Calculated properties

## TiV3B4 (Cm)
r²SCAN results
avg. distance from V to its 7 NNs: 2.278 Å
avg. distance from Ti to its 7 NNs: 2.295 Å